Computed values

formula & space group & theory & result \\
\hline
YCsS$_4$ & P4/nbm & r2SCAN+rVV10 & zz component of the Cs electric-field-gradient tensor in its principal axis system -13.2 ×10²¹ V/m²; electric field gradient asymmetry η at the cesium nucleus 0.00; magnitude of C$_Q$(Cs) 1.09 MHz; highest nuclear quadrupole resonance frequency of cesium 0.234 MHz; zz component of the Y electric-field-gradient tensor in its principal axis system 2.05 ×10²¹ V/m²; electric field gradient asymmetry η at the yttrium nucleus 0.00 \\
VTlAsI$_6$ & P312 & r2SCAN+U+rVV10 & zz component of the Tl electric-field-gradient tensor in its principal axis system -3.67 ×10²¹ V/m²; electric field gradient asymmetry η at the thallium nucleus 0.00; zz component of the V electric-field-gradient tensor in its principal axis system 0.25 ×10²¹ V/m²; electric field gradient asymmetry η at the vanadium nucleus 0.00; magnitude of C$_Q$(V) 0.311 MHz; highest nuclear quadrupole resonance frequency of vanadium 0.067 MHz \\